Simulation summary

an N vacancy with added H near the interface of Si3N4 on the polar faces of GaN, 5.1 Å into the amorphous Si3N4 from interface 1, the Ga face, (0001), of GaN against Si3N4 by HSE06 (remark: one site in one model; includes a wider rearrangement of the stack; the carrier is trapped on other atoms nearby; the passivant doesn't stay bonded at the defect; its rebonding leaves an atom further out short of a bond; its depth differs with its charge; not checked against measurements) => energy released on binding a free H atom, with the defect in charge state +2 both before and after 4.75 eV
non-crystalline In–Ga–Zn oxide with [In]:[Ga]:[Zn] = 1:4:1, 102 O atoms, defect-free quenched configuration #3 by r2SCAN (remark: not checked against measurements; a learned potential made the glass) => standard deviation of per-atom O 1s binding-energy shifts in the initial-state approximation 0.29 eV, lowest initial-state O 1s core-level shift (CLS) with respect to the mean binding energy -0.62 eV, highest O 1s binding energy shift from the atoms' average in the initial-state approximation 0.74 eV